Calculated properties

zinc metatitanate (P-1), neutral point defect V_Zn, 30-atom cell, chemical potentials of the pure elements
functional: HSE06
formation enthalpy: 6.27 eV